1. monoclinic hafnium oxide, Os-for-Hf substitution, charge -1, spin 1/2, about C1 symmetry, nucleus: O with 1 Os at 2.01 Å and 2 Hf at 2.01 to 2.12 Å, 2.01 Å from the atom with the most spin: HSE06 ¹⁷O principal hyperfine coupling constant (smallest in magnitude) 2.91 MHz, intermediate-magnitude principal value of the ¹⁷O hyperfine tensor 5.51 MHz, principal component of A(¹⁷O) with the largest absolute value -13.8 MHz, A_iso^core(¹⁷O) 3.23 MHz
2. interstitial H near the interface of amorphous Al2O3 on ZnO(11-20), 2.3 Å into the ZnO from interface 1, bonded to 1 O at charge +1, bonded to 2 Zn at charge -1: HSE06 (remark: one site in one model) net spin polarization N↑ − N↓ in charge state -1 0.00 μ_B, nearest-neighbour distance of the H atom (H–Zn), q = -1 1.608 Å, intrinsic atomic orbital (IAO) partial charge of H in charge state -1 -0.59 e
3. vanadium aluminum carbide in P6_3/mmc, diffusion of interstitial Mg: PBEsol on r²SCAN geometries (remark: not checked against measurements; a structure wasn't relaxed in its final electronic state) migration barrier within the (001) plane 0.38 eV, upper limit on the migration energy for diffusion in all three dimensions 7.16 eV, highest saddle-point energy along the Mg diffusion path relative to bulk Mg 5.02 eV, energy cost of the true interstitial over the most stable form, where it replaces a host atom on its site 0.18 eV, interstitial migration energy Em along a path that never takes a substitutional site 0.20 eV
4. single Zr adatom at a square-microfacet (A-type) step on the Co(0001) surface: transition-state theory on RPBE (remark: the same calculation in r2SCAN+rVV10 missed its lab check on barriers) hopping rate per path along the step edge, at its foot, at 25 °C 2e+09 s⁻¹, hopping rate per path along the step edge, at its foot, at 100 °C 7.7e+09 s⁻¹, hopping rate per path along the step edge, at its foot, at 250 °C 3.6e+10 s⁻¹
5. bond scission of adsorbed CH3CHOH that gives CH3CHO* and H* on platinum (111): optB88-vdW//rev-vdW-DF2 (remark: not checked against measurements) reaction energy relative to isolated adsorbed species, without coadsorbate interactions 0.44 eV
6. α-cristobalite SiO2(101) with a single-silanol surface concentration of 4.9 × 10¹⁴ cm⁻², reaction Sn-O-H* + TiCl4 → Sn-O-TiCl3* + HCl (next cycle's ligand exchange; following O-H* + SnCl4 → O-SnCl3* + HCl and then O-SnCl3* + H2O → O-SnCl2(OH)* + HCl and then O-SnCl2(OH)* + H2O → O-SnCl(OH)2* + HCl and then O-SnCl(OH)2* + H2O → O-Sn(OH)3* + HCl; the grafted Sn is bonded to one O and one OH of the surface), 1.63 nm² cell: r²SCAN+rVV10 (remark: the starting surface has a lower form) slab HOMO energy vs. vacuum before reaction -7.86 eV, E_LUMO of the slab vs. vacuum (before the step) -2.91 eV, Δμ⊥ per cell (TS minus unreacted surface, positive toward vacuum) -0.32 e Å
7. V_O defect in amorphous In-Ga-Zn oxide, In/Ga/Zn = 4/1/1, 22 sampled sites that can trap electrons, Fermi level at the conduction band minimum: HSE06 (relaxed in HSE06) (remark: a learned potential made the glass; not checked against measurements) sites stable in the +2 charge state, as a share of all sites 95 %, sites stable in the 0 charge state, as a share of all sites 5 %
8. NiSi2 in Fm-3m, dissolved Sc, rich limits set by the pure elements or spontaneous vacancies, ignoring other compounds: optB86b-vdW on r²SCAN geometries (remark: the same calculation in r2SCAN missed its lab check; this route is in doubt) equilibrium activation energy Q for diffusion via Ni vacancies in the Ni-rich limit, measured from its lowest-energy site 7.50 eV, activation energy for Ni-vacancy-mediated diffusion at equilibrium under Si-rich conditions, referenced to the most stable site 5.05 eV
9. clean m-ZrO2(-111), Cl atom (bonded to Si, and to Zr of the surface; one of 3 alike) of intact adsorbed Si2Cl6, coverage 0.75 per nm²: HSE06 ΔSCF on r²SCAN+rVV10 geometries (remark: its lab check passed, but had no case like this; at best metastable, as a reacted form is lower) BE(Cl 2p3/2) relative to E_vac of the surface prior to adsorption (single-line experimental calibration) 204.66 eV
10. product adduct in the gas-phase ligand-exchange reaction of GaF3 with In(CH3)3 to give Ga(CH3)F2 and In(CH3)2F, singlet: PW6B95-D3(BJ)//ωB97X-D3(BJ) (remark: not checked against measurements) enthalpy at 298 K with respect to the infinitely separated reactants -255.6 kJ mol⁻¹
11. TS2 of acidic (H3O⁺) aqueous hydrolysis of the Si–N bond, Si(OH)3–NHSiH3 Si3N4 model cluster, 6 further explicit waters, etchant at 1 mol/L, associative path; at this point: Si-N breaks and H transfer: ωB97M-V/SMD//B3LYP-D4 Si-N Wiberg bond order (bond to the leaving group) 0.18, IAO partial charge of the central Si 1.90 e, partial charge on the leaving nitrogen from intrinsic atomic orbital analysis -0.98 e
12. a-In-Zn-O (cation ratio In:Zn = 1:2), O atom (bonded to 3 In and 1 Zn; 3.16 Å from the defect) at an O vacancy (charge +2; the missing O was bonded to 2 In and 2 Zn; nearest metals Zn at 2.1 Å, Zn at 2.3 Å, In at 2.4 Å, In at 2.4 Å and Zn at 2.8 Å): r2SCAN (remark: such values missed their lab check; a learned potential made the glass; includes a lasting rearrangement of the glass) ¹⁷O quadrupolar coupling constant C_Q -3.16 MHz, asymmetry parameter η of the electric field gradient tensor 0.64